Calculated properties

At the r2SCAN, from the Fermi surface level, Mn2RhRu in Fm-3m shows a direction-averaged plasma frequency of 3.77 eV.
According to r²SCAN, BeLaN2 in C2/m has a calculated band-gap energy of 0.13 eV.